Q: What does r2SCAN+rVV10 give for an F atom (bonded to Xe, and to Hf of the surface) of intact adsorbed XeF2 on surface-hydroxylated m-HfO2(-111) (2.3 OH_t and 2.3 OH_br per nm²) (coverage 0.76 per nm²) (remark: at best metastable, as a reacted form is lower)?
A: The bond length d(F-Xe) is 2.08 Å, the r(F_ads–Hf_surf) is 2.26 Å and the vertical distance above the highest heavy atom of the adsorbate-free surface is 0.4 Å.

Task: estimate the r2SCAN+rVV10 result for an F atom (bonded to Xe, and to Al of the surface) of intact adsorbed XeF2 on non-crystalline Al2O3 carrying 7.2 fluorine atoms per nm² of surface (coverage 0.90 per nm²) (remark: one small patch, and a learned potential made the glass; the surface is metastable, as it has a lower form; at best metastable, as a reacted form is lower).
Answer: bond length d(F-Xe) 2.17 Å, r(F_ads–Al_surf) 1.85 Å and vertical distance above the highest heavy atom of the adsorbate-free surface 0.0 Å